## Ni2P2Se3S3 in P1, No. 1
r2SCAN+rVV10 results
average Ni Bader charge: 0.77 e
average P Bader charge: 0.77 e
average Se Bader charge: -0.33 e
average S Bader charge: -0.69 e

## MgScInCl6 in P-31c
r2SCAN+rVV10 results
average Mg Bader charge: 1.74 e
average Sc Bader charge: 2.02 e
average In Bader charge: 0.86 e
average Cl Bader charge: -0.77 e

## TlNb(AsO4)2 in P-3m1
r2SCAN meta-GGA results
average Tl Bader charge: 0.87 e
average Nb Bader charge: 3.01 e
average As Bader charge: 2.89 e
average O Bader charge: -1.21 e

## intermetallic Ba3Ir4Sn16 in I4/mmm, No. 139
r2SCAN meta-GGA results
average Ba Bader charge: 1.32 e
average Ir Bader charge: -1.34 e
average Sn Bader charge: 0.09 e

## TlIr(SO4)2 in P-3
r2SCAN meta-GGA results
average Tl Bader charge: 0.89 e
average Ir Bader charge: 1.67 e
average S Bader charge: 4.05 e
average O Bader charge: -1.33 e

## Fr2CeCl6 in P-3m1
r2SCAN+U results
average Fr Bader charge: 0.90 e
average Ce Bader charge: 2.23 e
average Cl Bader charge: -0.67 e

## titanium disulphide (TiS2) in R-3m, No. 166
r2SCAN+rVV10 results
average Ti Bader charge: 1.86 e
average S Bader charge: -0.93 e

## Ta3SiC in Cmcm, No. 63
r2SCAN meta-GGA results
average Ta Bader charge: 1.14 e
average Si Bader charge: -1.43 e
average C Bader charge: -2.00 e

## C14 MoBe2 in P63/mmc, No. 194
r2SCAN meta-GGA results
average Mo Bader charge: -0.57 e

## calcium palladium boride Ca3Pd7B2 in R-3m, No. 166
r2SCAN meta-GGA results
average Ca Bader charge: 1.38 e
average Pd Bader charge: -0.63 e
average B Bader charge: 0.12 e

## TaNi2Ru in P4/mmm
r2SCAN meta-GGA results
average Ta Bader charge: 1.38 e
average Ni Bader charge: -0.35 e
average Ru Bader charge: -0.68 e

## potassium cadmium chromium chloride KCdCrCl6 in P-31c, No. 163
r2SCAN+U+rVV10 results
average K Bader charge: 0.87 e
average Cd Bader charge: 1.23 e
average Cr Bader charge: 1.68 e
average Cl Bader charge: -0.63 e

## potassium cobalt selenide K6CoSe4 in P63mc, No. 186
r2SCAN+rVV10 results
average K Bader charge: 0.78 e
average Co Bader charge: 0.76 e
average Se Bader charge: -1.36 e

## lanthanum osmium chloride La7OsCl12 in R-3, No. 148
r2SCAN+rVV10 results
average La Bader charge: 1.69 e
average Os Bader charge: -2.51 e
average Cl Bader charge: -0.78 e

## W5Mn in Cmmm
r2SCAN meta-GGA results
average W Bader charge: -0.05 e
average Mn Bader charge: 0.24 e

## copper chromium titanium selenide Cu3Cr4Ti2Se12 in C2/c, No. 15
r2SCAN meta-GGA results
average Cu Bader charge: 0.49 e
average Cr Bader charge: 1.25 e
average Ti Bader charge: 1.74 e
average Se Bader charge: -0.83 e

## titanium tungsten arsenide Ti2W3As4 in Cm, No. 8
r2SCAN meta-GGA results
average Ti Bader charge: 1.25 e
average W Bader charge: 0.37 e
average As Bader charge: -0.90 e

## Ag8Zn4In in C2/m
r2SCAN meta-GGA results
average Ag Bader charge: -0.17 e
average Zn Bader charge: 0.27 e
average In Bader charge: 0.30 e

## nickel(II) metaborate (NiB2O4) in I-42d, No. 122
r2SCAN+U results
average Ni Bader charge: 1.38 e
average B Bader charge: 2.44 e
average O Bader charge: -1.56 e

## intermetallic PdCu3Zn in C2/m, No. 12
r2SCAN meta-GGA results
average Pd Bader charge: -0.49 e
average Cu Bader charge: 0.05 e
average Zn Bader charge: 0.33 e

## hafnium germanide HfGe in Fm-3m, No. 225
r2SCAN meta-GGA results
average Hf Bader charge: 1.62 e
average Ge Bader charge: -1.62 e

## Hf3AlB4 in Pmmm
r2SCAN meta-GGA results
average Hf Bader charge: 1.47 e
average Al Bader charge: 0.19 e
average B Bader charge: -1.15 e

## dysprosium silver selenide DyAgSe2 in P212121, No. 19
r2SCAN meta-GGA results
average Ag Bader charge: 0.33 e
average Dy Bader charge: 1.89 e
average Se Bader charge: -1.11 e

## zinc platinum selenide ZnPt2Se3 in P-3m1, No. 164
r2SCAN meta-GGA results
average Zn Bader charge: 0.64 e
average Pt Bader charge: -0.07 e
average Se Bader charge: -0.17 e